Simulation summary

Calculations on the (011) surface of NaLiCO3 (P1) (ending in Li over Li2O, from the bulk band edges) with r²SCAN yield an ionisation energy of 5.81 eV.